In₈N₇As (No. 6) by PBEsol → electronic DOS in a window of about ±0.4 eV centered on the Fermi energy 0.064 states/eV per atom
WRu₂Al intermetallic (No. 225), (110) surface, d_slab = 6.4 Å by PBEsol → electronic DOS in a window of about ±0.2 eV centered on the Fermi energy 0.573 states/eV per atom